DFT results

α-cristobalite SiO₂(101) surface with 4.9 single silanol groups per nm², C atom (in C3H7O2Si; bonded to H and 2 O) of the adsorbed product of the step O-SiMe2(NMe2)* + HCOOH → O-SiMe2(O2CH)* + HNMe2 (earlier: SiMe2(NMe2)2 binds at O-H and loses NMe2 as HNMe2), coverage 0.61 per nm² by r2SCAN ΔSCF on r2SCAN+rVV10 geometries (remark: not checked against measurements; the product may have lower forms; less sure, as electrons probably drifted into a level that the hole pulls down) → C 1s BE relative to that of C coordinated to H and 2 O in HCOOH vapor -0.19 eV, final-state (screening) part of the C 1s shift (relative to C bonded to H and 2 O in gaseous HCOOH) -1.40 eV
beta-silicon nitride, gold at the silicon position, in its lowest form at each charge by DD-r2SCAN (remark: the supercell may bias an open shell's anisotropy; not checked against measurements) → lowest diagonal component of the elastic dipole tensor in its principal axes, for charge state -2 and a Fermi level at the valence band edge (positive if it swells the crystal) 15.0 eV, intermediate principal value of the force dipole tensor (elastic dipole, positive for dilation of the crystal) in the -2 charge state, E_F at the valence band top 28.6 eV, largest elastic dipole eigenvalue at charge -2, Fermi energy at the valence-band maximum (positive if the lattice expands) 31.4 eV
amorphous mixed oxide of indium, gallium and zinc in the atomic proportions 2:1:2, O vacancy (charge +1; the missing O was bonded to 2 In and 2 Zn; nearest metals In at 2.3 Å, In at 2.3 Å, Zn at 2.7 Å, Zn at 3.1 Å and In at 3.7 Å) by HSE06 on r2SCAN geometries (remark: not checked against measurements; a learned potential made the glass; it may ionize in a larger cell; this form is never the stable one in HSE06) → overall ESR hyperfine broadening from In, Ga and H nuclei (standard deviation σ) 444.7 mT, root-mean-square width of the entire electron spin resonance spectrum arising from indium, gallium and hydrogen hyperfine interactions (neglecting the nucleus that broadens it most) 54.3 mT, PR_spin (fraction of cell, ≈160 atoms) 0.045
isolated neutral Br–Lu atom pair, lowest electronic state found, spin-unrestricted by scalar-relativistic r2SCAN → ⟨S²⟩ at 0.8 Å 0.00, ⟨S²⟩ at 0.9 Å 2.00, ⟨S²⟩ at 1 Å 1.01, ⟨S²⟩ at 1.1 Å 2.21, ⟨S²⟩ at 1.2 Å 2.55, ⟨S²⟩ at 1.3 Å 2.01
amorphous Si₂N₂O functionalized with NH₂ at 1.7/nm², OH at 3.4/nm² and NH at 3.4/nm², reaction N-H* + Ru(tmm)(CO)3 → N-Ru(CO)3(tmm·H)* (Ru(tmm)(CO)3 = tricarbonyl(trimethylenemethane)ruthenium), 1.18 nm² cell by optB88-vdW//r2SCAN+rVV10 (remark: r2SCAN+rVV10 missed its lab check on barriers; a lower path may exist; its edge-sharing tetrahedra may be unusually reactive; one patch of a glass that a learned potential made; the slab has a lower form) → activation energy from the adsorbed state 1.50 eV, transition-state level, with the zero of energy at the separated reactants 0.64 eV
freestanding HfO₂ membrane with (100) faces and 6 cation layers, derived from the monoclinic P21/c polymorph, with 4 H2O taken up on each face per 27 Å² cell by HSE06 on r2SCAN+rVV10 geometries (remark: not checked against measurements) → E_rel w.r.t. monoclinic P21/c bulk and H₂O(g) at 0 K -176.1 meV per cation
the reaction SiC* → C* + Si* on Ir(111) by RPBE//rev-vdW-DF2 → forward barrier E_a,fwd, referenced to the adsorbed reactant 0.24 eV
dimerized Si(100) (2×1) with a monolayer of F, one on each dimer atom, surface Si atom (bonded to F and 2 Si, and to Cl of the adsorbate; 1.5 Å below the adsorbate-free surface's top heavy atom; one of 2 alike) beside reacted Cl2 (split into 2 × Cl (on Si)), coverage 0.85 per nm² by r2SCAN on r2SCAN+rVV10 geometries (remark: other products may be lower) → Bader atomic charge q(Si) in the electronic ground state 1.28 e, QTAIM charge of Si in the presence of the core hole, including the hole's charge 0.61 e, peak-to-peak variation of the initial-state silicon 2p3/2 shift among like atoms 0.12 eV
amorphous InGaZnO₄ with 6.9 OH/nm², reaction aniline → NHPh* + H* (by N-H scission), 1.16 nm² cell by rev-vdW-DF2//r2SCAN+rVV10 (remark: not checked against measurements; one patch of a glass that a learned potential made; the slab has a lower form) → reaction energy from the separated reactants to the adsorbed products -1.09 eV
Ni(CO)₂ adsorbed on the Ni/Si-terminated NiSi(111) surface by rev-vdW-DF2 → sum of net atomic Bader charges over the adsorbate -0.22 e, ΔWF on adsorption, 1.16 nm² per adsorbate 0.06 eV, top harmonic vibrational frequency of the adsorbed species 2024 1/cm
intact Zn–O bond near the amorphous HfO₂/amorphous InGaZnO₄ interface, 0.4 Å into the amorphous HfO2 from interface 1, total charge 0, reaction: Zn-O + H2 → Zn-H + H-O by RPBE + transition-state theory with a kT/h prefactor (remark: one path at one site in one model; the reactants have a lower arrangement; not checked against measurements) → order of magnitude, log10(k/s⁻¹), of the forward rate with zero-point vibrational energy correction at 125 °C 6.2, order of magnitude, log10(k/s⁻¹), of the forward rate with zero-point vibrational energy correction at 400 °C 9.1
pristine (1̄11) facet of m-ZrO₂, Cl atom (bonded to 2 Zr of the surface) of reacted AlCl3 (split into AlCl2 (on O and Zr) and Cl (on Zr)), coverage 0.75 per nm² by r2SCAN on r2SCAN+rVV10 geometries (remark: other products may be lower) → Bader atomic charge q(Cl) in the electronic ground state -0.72 e, QTAIM charge of Cl in the presence of the core hole, including the hole's charge 0.01 e, adsorbate Bader electron gain in the core-hole state (overstates charge transfer) 0.24
amorphous mixed oxide of indium, gallium and zinc in the atomic proportions 3:1:2, O atom (bonded to 1 In, 1 Ga and 2 Zn; 2.66 Å from the defect) at interstitial H (charge +1; as a hydroxyl; nearest metals In at 2.6 Å, In at 2.6 Å, In at 2.7 Å, Ga at 2.8 Å and Ga at 2.9 Å) by LAK on r2SCAN geometries (remark: such values missed their lab check; a learned potential made the glass) → C_Q (e²qQ/h) of ¹⁷O 2.22 MHz
amorphous mixed oxide of indium, gallium and zinc in the atomic proportions 4:2:3, In atom (bonded to 4 O and 1 H; to 6 O without the defect; 2.16 Å from the defect) at an O vacancy holding two H (charge +2; as one H on metal and a hydroxyl; the missing O was bonded to 4 In; nearest metals In at 2.1 Å, In at 2.3 Å, In at 2.6 Å, In at 2.6 Å and In at 3.3 Å) by HSE06 on r2SCAN geometries (remark: such values missed their lab check, which had only other elements; a learned potential made the glass) → ¹¹⁵In NMR quadrupolar coupling parameter C_Q 372 MHz
freestanding Hf₀.₅Zr₀.₅O₂ membrane with (1̄01) faces and 8 cation layers, derived from the monoclinic P21/c polymorph, Hf and Zr in alternate planes, with 3 NH3 taken up on each face per 35 Å² cell by LDA on r2SCAN+rVV10 geometries (remark: not checked against measurements; some molecules are loosely bound and turn easily; sensitive to the arrangement of H) → size of the vacuum-level shift from one face to the other 0.00 eV
AlN(10-10), with one OH on each top Al and one H on each top N, after adsorbing 2.2 HF per nm², 0.93 nm² cell by r2SCAN+rVV10 (remark: a rebuilt layer, which a real surface needn't reach; from a provisional projection; the starting surface has a lower form) → average Al-N back-bond ICOHP before surface modification (bonds that stay intact, surface Al that receives 1 added F) -5.43 eV, final-state average ICOHP of the unbroken back bonds to N of surface Al atoms having 1 added F neighbors -4.91 eV
NH₂N(ads) → NH₂(ads) + N(ads) on the Mo(110) surface by r2SCAN+rVV10//rev-vdW-DF2 (remark: the same calculation in rev-vdW-DF2 missed its lab check) → forward barrier E_a,fwd, referenced to the adsorbed reactant 0.61 eV
the gas-phase ligand exchange Ru(C2H5)Cp(CO)2 + SiCl4 → RuCpCl(CO)2 + SiCl3CH2CH3 by ωB97X-D3(BJ) → S(products) − S(reactants) at 298 K and 1 bar 23.9 J/(mol K), vibrational zero-point term in Δ_rH -0.4 kJ mol⁻¹
amorphous MoO3 with 4.1 OH per nm² (a model of molybdenum's native oxide), reaction O-H* + Hf(NMe2)4 → O-Hf(NMe2)3* + HNMe2 (Hf(NMe2)4 = tetrakis(dimethylamido)hafnium), 1.46 nm² cell by r2SCAN+rVV10 (remark: not checked against measurements; one patch of a glass that a learned potential made) → ΔE, separated reactants → separated products -1.90 eV, energy of the separated products relative to the separated reactants, with surface annealing -2.25 eV
hexagonal gallium nitride, interstitial fluorine, charge 0, spin 1/2, about Cs symmetry, nucleus: N with 3 Ga at 1.88 to 1.95 Å and 1 F at 2.14 Å, with the most spin by DD-PBE0 on HSE06 geometries (remark: this charge is never the stable one) → a_iso(¹⁴N) 29.5 MHz, ¹⁴N dipolar HFCC A_dip (A∥ = A_iso + 2A_dip) 38.4 MHz, ¹⁴N nuclear quadrupole coupling constant 3.90 MHz, spin density integrated over the atom's Voronoi cell 0.785 electrons
NHNH* → 2 NH* on Hf/N-terminated HfN(100) by r2SCAN+rVV10//rev-vdW-DF2 (remark: the same calculation in rev-vdW-DF2 missed its lab check; the program warned about an electronic state) → forward barrier E_a,fwd, referenced to the adsorbed reactant 1.07 eV, transition-state energy relative to the gas-phase reactant -2.42 eV
TiN(100) (clean surface), reaction [C5H4N]* + Ru(tmm)(CO)3 → [C5H4N]Ru(tmm)(CO)2* + CO (Ru(tmm)(CO)3 = tricarbonyl(trimethylenemethane)ruthenium) at a full inhibitor layer of pyridine (bound by pyridine → C5H4N* + ½ H2; 4.5 per nm²), less one molecule per cell,, 1.78 nm² cell by rev-vdW-DF2//r2SCAN+rVV10 (remark: not checked against measurements; from a constrained structure, not a true saddle) → transition-state level, with the zero of energy at the separated reactants 4.47 eV, activation energy from the adsorbed state 4.86 eV
the gas-phase reaction B(OiPr)3 + NH3 → B(NH2)(OiPr)2 + iPrOH by transition-state theory on ωB97M-V//PBE0-D3(BJ) (remark: not checked against measurements; the barrier from the reactants' complex may be much higher) → log10 of the pseudo-first-order rate constant in s⁻¹ at 100 Pa of co-reactant and 200 °C -10.1, log10 of the pseudo-first-order rate constant in s⁻¹ at 100 Pa of co-reactant and 300 °C -7.9, log10 of the pseudo-first-order rate constant in s⁻¹ at 100 Pa of co-reactant and 400 °C -6.4
the reaction ZnI* + H* → Zn* + HI* on Cu(111) by harmonic transition-state theory on optB88-vdW//rev-vdW-DF2 (remark: the same calculation in rev-vdW-DF2 missed its lab check on barriers; only an estimate, as no saddle converged) → log10 of the reverse rate constant in s⁻¹ at 300 °C, per site at unit coverages 12.6
3C-silicon carbide (F4̄3m), interstitial chromium, in the growth that favours it most, with chemical potentials relative to the elements of -0.01 eV for Cr by r2SCAN with HSE06 band edges (remark: a lower state may be missing; the defect may not keep this charge in a larger cell; an unsure finite-size correction; not checked against measurements) → ΔE_f(q = +4) with the Fermi energy at the VBM 2.95 eV
W substituting for Si at the (011) twin boundary in C54 TiSi2, one solute atom per 1.13 nm², with a the shortest axis and c the longest by RPBE (remark: not checked against measurements) → solute binding energy at the most stable site relative to a substitutional site in bulk TiSi₂, negative if bound -0.32 eV
an O vacancy near the interface of amorphous Al2O3 on amorphous InGa3Zn2O8, 0.4 Å into the amorphous Al2O3 from interface 2, total charge +1, reaction: H in the O vacancy → the vacancy + H on a nearby anion by HISS (remark: one path at one site in one model; the products have a lower arrangement; not checked against measurements) → reverse activation energy 0.37 eV, ΔE_rxn 1.50 eV
bcc Mo(110) / 15.5 O atoms per nm² / hcp Ru(0001) junction, listed from the bottom up, matched at 14:15 surface cells, strained by up to 1.4%, each crystal's close-packed rows turned from the last one's by 11° by RPBE (remark: the same calculation in r2SCAN missed its lab check; an idealized interface; a lower structure may exist) → smallest work of separation among the possible fracture planes 0.71 J/m²
gaseous HfCpCl, name: chloro(cyclopentadienyl)hafnium by ωB97X-D3(BJ) (remark: a ground state's spin is unsure) → Hf partial atomic charge (Hirshfeld) 0.38 e, total Hirshfeld charge of the cyclopentadienyl group -0.12 e, Cl partial atomic charge (Hirshfeld) -0.26 e
Ru(0001), with a quarter layer of O in hcp hollows (2×2), C atom (bonded to 2 H and C, and to Ru of the surface; one of 2 alike) of intact adsorbed C2H4, coverage 0.99 per nm² by RPBE ΔSCF on r2SCAN+rVV10 geometries → C 1s BE (vs. E_F, one-point calibration to experiment) 283.54 eV
gas-phase reaction CH2CHCHCH2 → CH2CCCH2 + H2 by RPBE//PBE0-D3(BJ) (remark: not checked against measurements) → 298 K enthalpy of reaction 172.6 kJ mol⁻¹
amorphous Ga₂O₃, O atom (bonded to 3 Ga at 1.83 to 2.19 Å) (the lower in coupling of 2 such), defect-free, quenched sample 3 by r2SCAN (remark: such values missed their lab check; a learned potential made the glass) → C_Q (e²qQ/h) of ¹⁷O 4.36 MHz, η (EFG) 0.59